Relaxed structures from a DFT study of these cases:
- the reaction Al* + F* + CF3COOH(g) → Al(CF3COO)* + HF(g) at a top Al atom (originally bonded to 3 F and 3 O) on fluorinated α-Al2O3(0001), with 10.2 F per nm²
- the reaction Al(CF3COO)* + 2 F* → Al vacancy + AlF2(CF3COO)(g) at a top Al atom (originally bonded to 3 F and 3 O) on fluorinated α-Al2O3(0001), with 10.2 F per nm²
- the reaction Al* + 3 F* → Al vacancy + AlF3(g) at a top Al atom (originally bonded to 3 F and 3 O) on fluorinated α-Al2O3(0001), with 10.2 F per nm²
- the reaction Al* + 3 F* + CF3COOH(g) → Al vacancy + AlF2(CF3COO)(g) + HF(g) at a top Al atom (originally bonded to 3 F and 3 O) on fluorinated α-Al2O3(0001), with 10.2 F per nm²
- a top Al atom (originally bonded to 3 F and 3 O) carrying 1 CF3COO (the surface has 1 F fewer) on fluorinated α-Al2O3(0001), with 10.2 F per nm²

They can include metastable forms and reference structures, such as a clean host or a free molecule. Learned potentials proposed many of the starting structures, and made any amorphous part.

A slab (Al56C2F30O72), relaxed in r2SCAN+rVV10 with the first 42 atoms held:
160
Lattice="12.5758 0 0 -6.2879 10.891 0 0 0 30" pbc="T T F"
F 8.126 1.446 6.001
F 3.639 3.002 6.001
F -0.848 4.56 6
F 7.23 6.113 6.001
F 2.74 7.672 6
F -1.755 9.225 6
F 6.331 10.783 6
Al 0.031 0.167 7.603
Al 8.114 1.724 7.604
Al 3.624 3.28 7.603
Al -0.867 4.836 7.604
Al 7.217 6.391 7.604
Al 2.726 7.947 7.604
Al -1.766 9.503 7.603
F 8.436 0.029 8.319
F 3.944 1.584 8.319
F -0.547 3.14 8.318
F 7.538 4.697 8.318
F 3.046 6.253 8.318
F -1.445 7.808 8.318
F 6.639 9.364 8.318
O 11.106 0.622 8.385
O 1.325 1.072 8.357
O 6.614 2.178 8.385
O 9.409 2.628 8.357
O 2.123 3.734 8.385
O 4.918 4.184 8.357
O -2.368 5.29 8.385
O 0.427 5.74 8.357
O 5.716 6.846 8.385
O -4.065 7.295 8.357
O 1.225 8.402 8.385
O 4.02 8.852 8.357
O -3.267 9.957 8.384
O -0.472 10.407 8.357
Al 5.508 1.033 9.221
Al 1.017 2.589 9.221
Al 9.102 4.145 9.221
Al 4.61 5.701 9.221
Al 0.118 7.257 9.221
Al -4.372 8.813 9.221
Al 3.712 10.369 9.221
Al 2.67 0.476 9.543
Al 10.752 2.031 9.534
Al 6.247 3.583 9.546
Al 1.767 5.134 9.549
Al -2.728 6.693 9.539
Al 5.358 8.246 9.541
Al 0.868 9.806 9.538
O 4.299 0.104 10.473
O 6.814 0.518 10.485
O 9.616 0.903 10.467
O -0.201 1.668 10.463
O 2.324 2.082 10.494
O 5.121 2.451 10.477
O 7.872 3.233 10.451
O 10.412 3.646 10.481
O 0.627 4.011 10.476
O 3.384 4.78 10.466
O 5.913 5.198 10.476
O 8.711 5.575 10.474
O -1.108 6.337 10.467
O 1.42 6.753 10.488
O 4.22 7.126 10.468
O 6.99 7.89 10.469
O -3.063 8.303 10.488
O -0.265 8.684 10.474
O 2.498 9.439 10.464
O 5.021 9.861 10.487
O -4.75 10.239 10.469
Al 0.03 0.014 11.285
Al 8.08 1.575 11.277
Al 3.608 3.125 11.335
Al -0.886 4.684 11.299
Al 7.181 6.23 11.304
Al 2.714 7.776 11.3
Al -1.778 9.346 11.286
Al 5.379 1.045 11.85
Al 0.905 2.602 11.834
Al 8.934 4.186 11.807
Al 4.463 5.692 11.829
Al 0 7.241 11.816
Al -4.485 8.797 11.817
Al 3.59 10.352 11.793
O 8.379 0.139 12.626
O 11.199 0.502 12.611
O 6.689 2.045 12.648
O 9.163 2.529 12.567
O 4.695 4.058 12.624
O 0.196 5.596 12.626
O 5.769 6.741 12.618
O 1.285 8.299 12.632
O 6.584 9.474 12.632
O -3.189 9.844 12.618
O 1.078 0.959 12.67
O 3.865 1.669 12.658
O -0.633 3.214 12.665
O 2.188 3.603 12.66
O 7.436 4.817 12.655
O -2.325 5.141 12.677
O 2.955 6.36 12.666
O 8.313 7.142 12.656
O -1.502 7.913 12.654
O 3.803 8.711 12.651
O -0.672 10.279 12.704
Al 10.71 2.092 13.376
Al 0.97 9.898 13.523
Al 2.699 0.547 13.553
Al 6.266 3.67 13.642
Al -2.645 6.785 13.592
Al 5.453 8.329 13.552
Al 1.807 5.193 13.658
Al 8.042 1.621 13.889
Al -0.947 4.643 13.912
Al 7.092 6.231 13.9
Al 2.601 7.775 13.896
Al -1.872 9.317 13.877
Al 6.221 10.858 13.898
Al 3.524 3.098 13.963
F 7.014 0.401 14.703
O 9.666 1.108 14.664
F 5.096 2.733 14.721
O 7.688 3.151 14.726
F 0.573 4.268 14.749
O 1.476 6.688 14.747
O 6.799 7.773 14.73
O -3.001 8.22 14.729
O 5.084 9.714 14.699
F -2.236 10.794 14.726
O 2.485 1.918 14.783
O 10.514 3.426 14.791
O 3.185 4.651 14.78
O 5.98 5.145 14.762
O -1.327 6.174 14.764
F 4.151 7.246 14.819
F -0.331 8.823 14.83
O 2.286 9.32 14.786
F 8.636 5.637 14.881
O -4.82 10.512 14.889
O -0.391 1.415 15.089
Al 3.596 10.334 15.298
Al 4.469 5.548 15.524
Al -0.037 7.1 15.496
Al -4.523 8.778 15.458
Al 8.963 3.955 15.61
Al 1.279 1.249 15.802
Al 10.712 1.949 16.073
F 9.077 2.471 16.688
F 10.391 0.251 16.807
O -2.742 4.761 17.06
F 4.459 5.814 17.139
F -0.085 7.273 17.122
F -4.519 8.846 17.1
O -1.202 3.122 17.348
F 1.208 1.351 17.429
C -1.777 4.207 17.65
C -1.236 4.89 18.929
F 0.088 4.977 18.877
F -1.765 6.086 19.105
F -1.576 4.108 19.966
